DFT results

one Cl2 molecule on free-standing monolayer h-BN with a pyrene-shaped 16-atom pore (four fused rings) whose 10 edge atoms are each terminated by one H (faces of the relaxed defect differ, and one is labelled the upper face) was studied in rev-vdW-DF2 on r2SCAN+rVV10 geometries (remark: r2SCAN+rVV10 missed its lab check on the few such cases measured; the molecule can also react with the sheet), where its adsorption energy (in its physisorption well on the way in from above, negative if bound) equals -0.259 eV.
Within r2SCAN+rVV10, one Ne atom on free-standing monolayer 1H-MoS2 with a hole of one ring (three Mo and three S columns) (remark: r2SCAN+rVV10 missed its lab check on the few such cases measured; the empty sheet may be in a higher spin state) is found to have a physical adsorption energy (negative = energetically favorable) of -0.124 eV.